DFT results

* nickel tantalate (C2/m): HSE06 (remark: doubtful) directionally averaged hole effective mass (harmonic mean) 1.466 mₑ
* Nb-Ir compound Nb₅Ir (Cmmm): optB88-vdW ΔEf -0.3 eV/atom
* CsTaTeO₆ (P312): MACE-MPA-0 (machine-learned potential) C44 8.76 GPa, Poisson's ratio (Voigt–Reuss–Hill average) 0.298, longitudinal acoustic velocity (polycrystalline average) 3.635 km s⁻¹, transverse sound velocity vt of the polycrystalline aggregate 1.949 km s⁻¹, Debye temperature derived from elastic moduli 241.5 K
* beryllium zinc selenide BeZnSe₂ (Cm): r²SCAN one-third of the trace of the high-frequency dielectric tensor 5.986, orientationally averaged refractive index in the long-wavelength limit 2.447
* LuAlSi₂O₇ (C2): PBEsol V/N 11 Å^3/atom
* LiZnAs (P63mc): PBEsol directionally averaged hole effective mass (harmonic mean) 0.149 mₑ, Voigt–Reuss–Hill shear modulus 37.49 GPa, isotropic Young's modulus in the Voigt–Reuss–Hill (VRH) scheme 93.78 GPa, C11 120.5 GPa, C12 57.32 GPa
* platinum rhodium silicide PtRhSi (F4̄3m): HSEsol near-Fermi-level density of states (DOS, window half-width ≈ 0.2 eV) 0.255 states/eV per atom, avg. Fermi velocity vF 11.34 10⁵ m/s
* RuGa2 (Fddd), at 3 GPa: PET-OMat-S (machine-learned potential) lowest q = 0 optical phonon frequency ν_opt (minus sign if imaginary) 76.08 cm-1
* MgInBr₂Cl (P4/mmm), uniaxial strain ∥ [110]: +3%, transverse dimensions constant: HSE06+BSE n_BSE(589 nm) 2.407
* yttrium copper phosphide YCu₃P (P4mm): PBEsol (remark: without LO-TO splitting) highest-frequency Γ mode without LO–TO splitting 347 cm-1
* Mg2HfRh4In (P4/mmm): r²SCAN ab-plane electron-phonon resistivity at 300 K 5.896 micro-ohm cm, phonon contribution to the c-axis resistivity at 300 K 4.955 micro-ohm cm, electron-phonon interaction constant lambda 0.067, average distance an electron travels between collisions at 300 K 48.31 nm
* barium cadmium tin oxide Ba₃CdSn₂O₈ (Pm): vdW-DF3-opt2 calculated E_gap 1.8 eV
* Ti2InGa (P4/mmm): r²SCAN ΔEf -0.4 eV/atom
* ordered Hg₀.₅Zn₀.₅Te (P4̄m2): r²SCAN ΔEf -0.4 eV/atom
* Hg₃As₂I₂ (C2/m), under 3 GPa: HSE06+D3(BJ) V/N 27 Å^3/atom
* lithium beryllium arsenide LiBeAs (P4/nmm), biaxially strained by +3% in the (100) plane: PET-OMat-S (machine-learned potential) energy difference ΔE with respect to the unstrained lattice 11.03 meV atom⁻¹, average in-plane normal stress (+ tensile, − compressive) 3.667 GPa
* Hg₆S₃Se₂Te (P4̄m2): HSE06 calculated E_gap 0.0 eV
* ordered CdS₀.₂₅Se₀.₂₅Te₀.₅ (Cm): r²SCAN ΔEf -0.6 eV/atom
* ordered In₀.₅Ga₀.₅As₀.₅Sb₀.₅ (Pmm2), -4.5% [100] uniaxial strain: r²SCAN lowest q = 0 optical phonon frequency ν_opt (minus sign if imaginary) 32.36 cm-1
* Ba₃CaSbTe₂Cl (Immm): mBEEF directionally averaged hole effective mass (harmonic mean) 0.470 mₑ
* sodium scandium manganese chloride NaScMnCl₆ (P312): revPBE0 magnetic moment 0.6 μ_B/atom
* Ba2CuN2 (I4/mmm), on the lattice of Ca2CuN2: rSCAN near-Fermi-level density of states (DOS, window half-width ≈ 0.2 eV) 0.316 states/eV per atom
* ordered In₀.₆Al₀.₄P₀.₆As₀.₄ (R3m), under 6 GPa: PBEsol (remark: without LO-TO splitting) highest-frequency Γ mode without LO–TO splitting 468 cm-1
* Te2O2SeS (Pm): MACE-MPA-0+D3(BJ) (machine-learned potential) frequency of the highest optical mode at Γ in the computed cell 558.2 cm-1
* Ga₃AlN₃P (P3m1): r²SCAN V/N 13 Å^3/atom
* LiNbO2 (P63/mmc), +2% biaxial strain in the (10-10) plane, other dimensions held: PBEsol calculated E_gap 1.5 eV
* Ta-Pt-Al compound TaPt₂Al (P4/mmm): AM05 V/N 15 Å^3/atom
* ordered Ge₀.₇₅Si₀.₂₅O₂ (Pmmm): r²SCAN bulk modulus K 265 GPa
* strontium rhodium aluminum silicide SrRhAl₄Si₂ (P4/mmm): r²SCAN calculated E_gap 0.0 eV
* francium sodium bromide Fr₂Na₃Br₅ (C2/m): PBEsol V/N 35 Å^3/atom
* ordered Cd₀.₅Hg₀.₅Se₀.₅Te₀.₅ (Pm): Stillinger-Weber (force field) (remark: without LO-TO splitting) highest-frequency Γ mode without LO–TO splitting 233 cm-1
* sinoite (disilicon dinitride oxide), biaxially strained by +3% in the (001) plane: B1WC calculated E_gap 6.1 eV